First-principles data

| formula | space group | case | functional | average electron effective mass [mₑ] |
|---|---|---|---|---|
| C13H16Ru | #19 | P = 4 GPa | HLE17 | 4.87 |